{"formula": "C10H12BN3O2", "sg": "Pc", "xc": "r2SCAN+rVV10", "2p orbital population per C atom (occupied states)": 2.8, "band center ε_2p − E_VBM of occupied C states [eV]": -4.62, "1s orbital population per H atom (occupied states)": 0.6, "band center ε_1s − E_VBM of occupied H states [eV]": -5.55, "2p orbital population per B atom (occupied states)": 1.5, "band center ε_2p − E_VBM of occupied B states [eV]": -5.08}
{"formula": "Ho4Rh7Ge6", "sg": "Im-3m", "xc": "DFT (r2SCAN)", "5d orbital population per Ho atom (occupied states)": 2.1, "centroid of the occupied Ho 5d PDOS (E_F = 0) [eV]": -3.12, "4d orbital population per Rh atom (occupied states)": 8.3, "centroid of the occupied Rh 4d PDOS (E_F = 0) [eV]": -2.71, "4s orbital population per Ge atom (occupied states)": 1.3, "centroid of the occupied Ge 4s PDOS (E_F = 0) [eV]": -9.13}
{"formula": "PtCuAu3", "sg": "C2/c", "xc": "DFT (r2SCAN)", "5d orbital population per Pt atom (occupied states)": 9.2, "centroid of the occupied Pt 5d PDOS (E_F = 0) [eV]": -2.61, "3d orbital population per Cu atom (occupied states)": 9.8, "centroid of the occupied Cu 3d PDOS (E_F = 0) [eV]": -2.26, "5d orbital population per Au atom (occupied states)": 9.7, "centroid of the occupied Au 5d PDOS (E_F = 0) [eV]": -4.45}
{"formula": "Na3GdMn3O3(AsO4)3", "sg": "P63/m", "xc": "r2SCAN+U", "5d orbital population per Gd atom (occupied states)": 1.1, "band center ε_5d − E_VBM of occupied Gd states [eV]": -4.33, "4f orbital population per Gd atom (occupied states)": 7.0, "band center ε_4f − E_VBM of occupied Gd states [eV]": -4.07, "3d orbital population per Mn atom (occupied states)": 4.9, "band center ε_3d − E_VBM of occupied Mn states [eV]": -3.63}
{"formula": "BaRhPdBi2", "sg": "P21/m", "xc": "r2SCAN+rVV10", "5p orbital population per Ba atom (occupied states)": 6.0, "centroid of the occupied Ba 5p PDOS (E_F = 0) [eV]": -13.55, "4d orbital population per Rh atom (occupied states)": 8.6, "centroid of the occupied Rh 4d PDOS (E_F = 0) [eV]": -2.13, "4d orbital population per Pd atom (occupied states)": 9.4, "centroid of the occupied Pd 4d PDOS (E_F = 0) [eV]": -2.84}
{"formula": "Fr2PbF6", "sg": "P-3m1", "xc": "DFT (r2SCAN)", "6s orbital population per Pb atom (occupied states)": 0.8, "band center ε_6s − E_VBM of occupied Pb states [eV]": -5.46, "6p orbital population per Pb atom (occupied states)": 0.7, "band center ε_6p − E_VBM of occupied Pb states [eV]": -2.26, "2p orbital population per F atom (occupied states)": 5.6, "band center ε_2p − E_VBM of occupied F states [eV]": -0.74}
{"formula": "Sc3Ag2Zn7", "sg": "R-3m", "xc": "DFT (r2SCAN)", "3d orbital population per Sc atom (occupied states)": 2.1, "centroid of the occupied Sc 3d PDOS (E_F = 0) [eV]": -1.51, "4d orbital population per Ag atom (occupied states)": 9.8, "centroid of the occupied Ag 4d PDOS (E_F = 0) [eV]": -5.35, "3d orbital population per Zn atom (occupied states)": 10, "centroid of the occupied Zn 3d PDOS (E_F = 0) [eV]": -7.52}
{"formula": "YbNiSn", "sg": "Pnma", "xc": "DFT (r2SCAN)", "5d orbital population per Yb atom (occupied states)": 2.0, "centroid of the occupied Yb 5d PDOS (E_F = 0) [eV]": -3.20, "4f orbital population per Yb atom (occupied states)": 13.7, "centroid of the occupied Yb 4f PDOS (E_F = 0) [eV]": -0.32, "3d orbital population per Ni atom (occupied states)": 8.9, "centroid of the occupied Ni 3d PDOS (E_F = 0) [eV]": -1.65}
{"formula": "Ba3Pd3Au2", "sg": "Cmcm", "xc": "DFT (r2SCAN)", "5p orbital population per Ba atom (occupied states)": 6.0, "centroid of the occupied Ba 5p PDOS (E_F = 0) [eV]": -13.60, "4d orbital population per Pd atom (occupied states)": 9.6, "centroid of the occupied Pd 4d PDOS (E_F = 0) [eV]": -2.12, "5d orbital population per Au atom (occupied states)": 9.8, "centroid of the occupied Au 5d PDOS (E_F = 0) [eV]": -4.43}
{"formula": "TlPdPS4", "sg": "I4/mcm", "xc": "r2SCAN+rVV10", "6s orbital population per Tl atom (occupied states)": 2.0, "band center ε_6s − E_VBM of occupied Tl states [eV]": -4.10, "6p orbital population per Tl atom (occupied states)": 0.9, "4d orbital population per Pd atom (occupied states)": 8.9, "band center ε_4d − E_VBM of occupied Pd states [eV]": -2.41, "3p orbital population per P atom (occupied states)": 2.8}
{"formula": "Hf2TaAu", "sg": "P4/mmm", "xc": "DFT (r2SCAN)", "5d orbital population per Hf atom (occupied states)": 3.1, "centroid of the occupied Hf 5d PDOS (E_F = 0) [eV]": -2.09, "5d orbital population per Ta atom (occupied states)": 4.1, "centroid of the occupied Ta 5d PDOS (E_F = 0) [eV]": -1.65, "5d orbital population per Au atom (occupied states)": 9.5, "centroid of the occupied Au 5d PDOS (E_F = 0) [eV]": -5.47}
{"formula": "La2Ni2Al3", "sg": "C2/m", "xc": "DFT (r2SCAN)", "3p orbital population per Al atom (occupied states)": 2.3, "centroid of the occupied Al 3p PDOS (E_F = 0) [eV]": -2.82}
{"formula": "LaAc3S6", "sg": "R-3", "xc": "r2SCAN+rVV10", "5d orbital population per La atom (occupied states)": 1.7, "4f orbital population per La atom (occupied states)": 0.2, "band center ε_4f − E_VBM of occupied La states [eV]": -0.66, "6d orbital population per Ac atom (occupied states)": 1.7, "5f orbital population per Ac atom (occupied states)": 0.4, "band center ε_5f − E_VBM of occupied Ac states [eV]": -1.93}
{"formula": "RbKSnSe2S", "sg": "P-1", "xc": "r2SCAN+rVV10", "5p orbital population per Sn atom (occupied states)": 2.1, "4p orbital population per Se atom (occupied states)": 4.9, "band center ε_4p − E_VBM of occupied Se states [eV]": -0.88, "3p orbital population per S atom (occupied states)": 4.8, "band center ε_3p − E_VBM of occupied S states [eV]": -2.05}
{"formula": "Ca2Pt6Ge3", "sg": "P-62m", "xc": "DFT (r2SCAN)", "5d orbital population per Pt atom (occupied states)": 9.1, "centroid of the occupied Pt 5d PDOS (E_F = 0) [eV]": -3.40, "4s orbital population per Ge atom (occupied states)": 1.5, "centroid of the occupied Ge 4s PDOS (E_F = 0) [eV]": -9.49, "4p orbital population per Ge atom (occupied states)": 3.0, "centroid of the occupied Ge 4p PDOS (E_F = 0) [eV]": -4.13}
{"formula": "ZrPd15Sn4", "sg": "P4/mmm", "xc": "DFT (r2SCAN)", "4d orbital population per Zr atom (occupied states)": 2.7, "centroid of the occupied Zr 4d PDOS (E_F = 0) [eV]": -3.24, "4d orbital population per Pd atom (occupied states)": 9.3, "centroid of the occupied Pd 4d PDOS (E_F = 0) [eV]": -2.99, "5s orbital population per Sn atom (occupied states)": 1.4, "centroid of the occupied Sn 5s PDOS (E_F = 0) [eV]": -7.72}
{"formula": "RuPtAs6", "sg": "C2/m", "xc": "DFT (r2SCAN)", "4p orbital population per As atom (occupied states)": 3.3, "centroid of the occupied As 4p PDOS (E_F = 0) [eV]": -4.16}
{"formula": "LaMgPtZn2", "sg": "Imm2", "xc": "DFT (r2SCAN)", "3d orbital population per Zn atom (occupied states)": 10, "centroid of the occupied Zn 3d PDOS (E_F = 0) [eV]": -7.44}
{"formula": "RbPt3", "sg": "Pmmn", "xc": "DFT (r2SCAN)", "4p orbital population per Rb atom (occupied states)": 6.0, "centroid of the occupied Rb 4p PDOS (E_F = 0) [eV]": -11.42, "5d orbital population per Pt atom (occupied states)": 9.0, "centroid of the occupied Pt 5d PDOS (E_F = 0) [eV]": -2.72}
{"formula": "La3IrIn", "sg": "Cmmm", "xc": "DFT (r2SCAN)", "5s orbital population per In atom (occupied states)": 1.2, "centroid of the occupied In 5s PDOS (E_F = 0) [eV]": -5.32, "5p orbital population per In atom (occupied states)": 2.1, "centroid of the occupied In 5p PDOS (E_F = 0) [eV]": -1.34}
{"formula": "CsBC3ClF9", "sg": "P213", "xc": "DFT (r2SCAN)", "5p orbital population per Cs atom (occupied states)": 6.0, "band center ε_5p − E_VBM of occupied Cs states [eV]": -5.32, "2p orbital population per B atom (occupied states)": 2.1, "band center ε_2p − E_VBM of occupied B states [eV]": -3.13, "2p orbital population per C atom (occupied states)": 1.6, "band center ε_2p − E_VBM of occupied C states [eV]": -6.60}
{"formula": "K3TlAs2", "sg": "Ibam", "xc": "r2SCAN+rVV10", "3p orbital population per K atom (occupied states)": 6.0, "band center ε_3p − E_VBM of occupied K states [eV]": -14.53, "6s orbital population per Tl atom (occupied states)": 1.3, "band center ε_6s − E_VBM of occupied Tl states [eV]": -6.00, "6p orbital population per Tl atom (occupied states)": 1.8, "4s orbital population per As atom (occupied states)": 1.7}
{"formula": "Ni5Au3", "sg": "Cmmm", "xc": "DFT (r2SCAN)", "3d orbital population per Ni atom (occupied states)": 8.9, "centroid of the occupied Ni 3d PDOS (E_F = 0) [eV]": -1.65, "5d orbital population per Au atom (occupied states)": 9.7, "centroid of the occupied Au 5d PDOS (E_F = 0) [eV]": -5.12}
{"formula": "Zr2OsPtBi2", "sg": "I-42d", "xc": "DFT (r2SCAN)", "4d orbital population per Zr atom (occupied states)": 3.0, "band center ε_4d − E_VBM of occupied Zr states [eV]": -2.01, "5d orbital population per Os atom (occupied states)": 7.3, "band center ε_5d − E_VBM of occupied Os states [eV]": -1.86, "5d orbital population per Pt atom (occupied states)": 9.0, "band center ε_5d − E_VBM of occupied Pt states [eV]": -3.82}